- Lu6Zr13N20 (R-3m), (0001) surface: DFT-r2SCAN surface energy 0.36 J/m2
- RbNa2BiTe3 (P213, cubic): r²SCAN+rVV10 formation energy -0.84 eV/atom
- Y12MgCo35B24 (Cmmm, orthorhombic): DFT-r2SCAN (remark: the magnetic order is undecided) magnetic moment 0.05 μB/atom
- W42Tc6Si11 (Pm, monoclinic): DFT-r2SCAN surface energy of the lowest termination of the easiest face 2.45 J/m², work function of the lowest termination of the easiest face 4.60 eV, share of Si in the easiest face as seen from above 77 %
- MgUO2Cl4 (C2/m), (010) surface: HSE06, as a correction to r²SCAN+rVV10 ionisation energy by HSE06 9.03 eV
- Zn4Be2As3N9 (P21, monoclinic): DFT-HSE06 volume 10.4 Å³/atom
- CrVS3 (P21/m, monoclinic): DFT-r2SCAN largest atomic moment 2.69 μB, magnetisation 0.00 T, lead of parallel spins over the best other order -17 meV per magnetic atom
- Ca2ErTaO6 (Pc, monoclinic): DFT-HSE06 (remark: 4f moments left out) magnetic moment 0.00 μB/atom
- Th2U2Hf5P10 (P-1, triclinic): DFT-r2SCAN formation energy -1.40 eV/atom
- La5Bi3(0001) surface (P63/mcm, hexagonal): RPBE (remark: on (0001), next to La) barrier to splitting adsorbed N2 in RPBE 0.55 eV
- cubic CaSiO3 perovskite: DFT-PBEsol density 4.24 g/cm³, energy above competing phases 141 meV/atom [experimental value: density = 4.23 g/cm³ (perovskite, 298 K)]
- Na2RhN (Immm): DFT-r2SCAN volume 17.6 Å³/atom
- NaSrPaZrO6 (P-1, triclinic): DFT-r2SCAN shear modulus 70 GPa, Young's modulus 178 GPa
- Y2ScN3 (P-3m1, trigonal): DFT-r2SCAN magnetic moment 0.00 μB/atom
- CuNi14CoTh16N32 (I4, tetragonal): DFT-r2SCAN (remark: the magnetic order is undecided) magnetic moment 0.04 μB/atom
- LuScAl2O6 (P21/m, monoclinic): DFT-HSE06 electronic permittivity 3.77, lowest optical vibration at Γ 128 cm⁻¹, highest vibration at Γ, with the longitudinal shift 805 cm⁻¹
- Bi31MoAs16SeS31 (Pm, monoclinic): r²SCAN+rVV10 formation energy -0.29 eV/atom
- Sr8Ca8Y7Ru8O45(BO3) (P1, triclinic): DFT-r2SCAN volume 13.2 Å³/atom
- BaRu2Sb2 (I4/mmm, tetragonal): DFT-r2SCAN shear modulus 36 GPa, Young's modulus 90 GPa
- LuNi4Sn(100) surface (F-43m, cubic), treated as non-magnetic: DFT-r2SCAN surface energy 1.72 J/m2
- LiBa3LaSi2N6 (Cc, monoclinic): r²SCANh magnetic moment 0.00 μB/atom
- ordered BeSe0.25S0.75 (Pmn21, orthorhombic): DFT-r2SCAN formation energy -1.14 eV/atom
- Al3BN4 (Pmn21, orthorhombic): DFT-r2SCAN bulk modulus 241 GPa
- Ba2La2CuO3N2 (Immm, orthorhombic): DFT-r2SCAN density 6.58 g/cm³, cohesive energy 5.37 eV/atom, states at Fermi level 0.091 per eV per atom